Computed values

crystal; symmetry; case; theory; remark; result
YScAlN3; Imm2; -; DFT-PBEsol; -; V/N 11 Å³/atom
WMoS2Te2; -; two-dimensional structure; rev-vdW-DF2; -; ionization potential (IP) 5.1 eV
Sn2SSe3; P-3m1; +2% uniaxial strain along [1-100]; PBE+D3(BJ); -; "hole eff. mass (directional harmonic avg.) 0.518 m_e; strain energy 2.789 meV/atom; σ (uniaxial, tension positive) 1.801 GPa"
Ba2CrVS6; P-3m1; -; PET-OMat-S (machine-learned potential); -; "G_Hill 11.62 GPa; VRH Young's modulus 32.25 GPa; elastic tensor component C11 75.18 GPa; elastic tensor component C12 35.57 GPa; elastic tensor component C13 25.93 GPa; elastic tensor component C33 111.0 GPa"
β-silver(I) telluride; -; +4.5% shear strain between [010] and [100]; DFT (r2SCAN); -; "average nearest-neighbor distance ⟨dNN⟩ 2.861 Å; shortest bond length from Te to its first coordination sphere 2.852 Å; distance from tellurium to the furthest atom in its first coordination sphere 3.265 Å"
NiPtAsI; P3m1; -; DFT (r2SCAN); -; "N(E) within ~0.2 eV of EF 0.593 states/eV per atom; Fermi velocity averaged over the Fermi surface 3.477 10⁵ m/s"
MnFePdNi5; Immm; +2.4% biaxial strain in the (010) plane, other dimensions held; DFT-PBEsol; -; "N(E) within ~0.2 eV of EF 0.759 states/eV per atom; spin polarization near EF -42.07 %; max. atomic spin moment ms 3.313 μ_B; strain energy 18.41 meV/atom; average in-plane stress (σxx + σyy)/2 (tensile > 0) 10.35 GPa"
Li2LuIn; Fm-3m; -; MACE-MPA-0 (machine-learned potential); -; V/N 19 Å³/atom
Cr2PSi; P-6m2; -; DFT (LDA); -; "N(E) within ~0.2 eV of EF 0.547 states/eV per atom; Fermi velocity averaged over the Fermi surface 2.719 10⁵ m/s"
W4ZrN5; I4/m; at 3 GPa; PET-OMat-S (machine-learned potential); -; V/N 11 Å³/atom
SnGeSi2O8; C2; +1% biaxial strain in the (010) plane; DFT-PBE; -; V/N 16 Å³/atom
InAlAsSb; R3m; -; DFT (LDA); -; softest optical mode frequency at q = 0 (negative if unstable) 46.32 cm⁻¹
Zn2PbBi; Pm; -; PET-OMat-S (machine-learned potential); doubtful; "G_Hill 7.89 GPa; VRH Young's modulus 22.40 GPa; Poisson's ratio (Voigt–Reuss–Hill average) 0.420; longitudinal sound velocity vl (polycrystalline) 2.484 km/s; polycrystalline shear wave velocity 0.923 km/s; Debye temperature derived from elastic moduli 107.4 K"
CdI2-type platinum diselenide; -; -; DFT-PBE; -; N(E) within ~0.2 eV of EF 0.251 states/eV per atom
M'-YTaO4; P2/c; -1.2% biaxial strain in the (001) plane; DFT-PBEsol; -; electron band mass 1.70 m_e
In3GaSe4; P3m1; -; PBE+D3(BJ); -; electron band mass 0.07 m_e
In3Se2S; Cm; -; PBE+D3(BJ); -; electron band mass 0.09 m_e
Y2SSe2; P-6m2; -; DFT-PBEsol; -; bulk modulus K 60 GPa
CsAgO; Cmcm; -; MACE-MPA-0 (machine-learned potential); -; softest optical mode frequency at q = 0 (negative if unstable) 25.82 cm⁻¹
TaWMo2Se8; Pmm2; +1% biaxial strain in the (010) plane; GFN1-xTB (tight binding); -; "N(E) within ~0.4 eV of EF 0.302 states/eV per atom; strain energy 2.049 meV/atom; average in-plane stress (σxx + σyy)/2 (tensile > 0) 1.674 GPa"
C15 CeMg2; -; -; DFT-PBEsol; -; total magnetic moment per atom 0.3 μB/atom
RuPtInSb; Cm; -; SevenNet-l3i5 (machine-learned potential); -; bulk modulus K 128 GPa
magnesium zirconate; Cm; -; DFT (r2SCAN); doubtful; electron band mass 1.46 m_e
akimotoite (MgSiO3); R-3; -; DFT-PBE; doubtful: it includes the strain energy of another functional's geometry; structural energy difference relative to the Imm2 form -141.3 meV/atom